Calculated properties

ThSb (Pm-3m) by r²SCAN+rVV10 => σ_abs/V for a small spherical nanoparticle in water at λ = 400–700 nm 9.0 μm²/μm³, σ_abs/V for a small spherical nanoparticle in water at λ = 700–1350 nm 4.7 μm²/μm³
SrGd2Al2O7 (I4/mmm) by r2SCAN meta-GGA => O 2p orbital occupancy per atom 5.1, band center ε_2p − E_VBM of occupied O states -2.10 eV
CoFe2V3(PO4)6 (P1) by r²SCAN+U => density of states effective mass for electrons 15 mₑ, effective DOS Nc (T = 300 K) 1.4e+21 cm⁻³, gap to the next-higher conduction band in the same spin channel 0.00 eV, energy offset to the CBM of the other spin channel 0.01 eV, hole density-of-states effective mass 19 mₑ, effective density of states at the valence band edge at room temperature 2.1e+21 cm⁻³
intermetallic Ni3Pd3Pt2 (Immm) by r2SCAN meta-GGA => heat of formation -0.01 eV per atom
C20H34N4O18U2 (P-1) by r²SCAN+rVV10 => 45 component of the elastic stiffness tensor in Voigt notation 0.8 GPa, 46 component of the elastic stiffness tensor in Voigt notation 0.8 GPa, 56 component of the elastic stiffness tensor in Voigt notation -1.0 GPa
magnesium iridium oxide MgIr2O6 (P321) by r2SCAN meta-GGA => average Bader charge of Mg 1.75 e, average Bader charge of Ir 2.05 e, average Bader charge of O -0.98 e
C12H6Cl2N4O5 (P-1) by r²SCAN+rVV10 => distance to the convex hull 569 meV/atom, energy of cohesion 4.93 eV per atom, theoretical density 1.75 g/cm³
intermetallic Hf2NbFe8Al (R3m) by r2SCAN meta-GGA => heat of formation -0.18 eV per atom
palladium vanadium sulfide Pd3VS4 (P-43m) by r2SCAN meta-GGA => ε2^inter(0.5 eV) 23, ε2^inter(0.75 eV) 6.7, ε2^inter(1 eV) 7.5, ε2^inter(1.25 eV) 5.2, ε2^inter(1.5 eV) 6.2, ε2^inter(2 eV) 7.6
intermetallic Pr7Ni3 (P63mc) by r2SCAN meta-GGA => DOS(EF) 1.00 per eV per atom
intermetallic Zr4Ni (P-1) by r2SCAN meta-GGA => DOS(EF) 1.01 per eV per atom
francium lead bismuth chloride FrPbBiCl6 (P312) by HSE06 hybrid DFT => calculated lowest direct bandgap 4.49 eV, calculated band gap including spin-orbit coupling 3.58 eV, calculated lowest direct energy gap with spin–orbit effects 3.60 eV
ordered Ba0.5Ca0.5CoF4 (P-1) by r²SCAN+U shifted to the HSE06 gap => principal refractive index at 589 nm (38° from b) 1.50, refractive index at 589 nm at 33° to the c axis 1.52, 589 nm refractive index along an indicatrix axis inclined at 36° to a 1.52
Fr2AgAlF6 (Fm-3m) by r2SCAN meta-GGA => average Bader volume per Fr atom 33.3 Å^3, average Bader volume per Ag atom 19.9 Å^3, average Bader volume per Al atom 3.1 Å^3, average Bader volume per F atom 13.6 Å^3
intermetallic LaMg10Ag2 (Fmmm) by r2SCAN meta-GGA => intensity reflection coefficient at 450 nm 69 %, intensity reflection coefficient at 550 nm 71 %, intensity reflection coefficient at 633 nm 76 %, intensity reflection coefficient at 650 nm 76 %
strontium indium neptunium bromide SrIn2NpBr8 (P2/m) by r²SCAN+rVV10 => electron m* (∥ b) 18 mₑ, electron effective mass at 2° from the normal to the bc plane 25 mₑ